Simulation summary

| crystal | system | method | net spin on the atom (in its Voronoi cell) [electrons] |
|---|---|---|---|
| Si | Va(Si)–Se(Si), charge +1, spin 1/2, about Cs symmetry, nucleus: Si with 4 Si at 2.35 to 2.36 Å, 3.83 Å from the atom with the most spin, mean of 2 alike | r2SCAN on HSE06 geometries | 0.038 |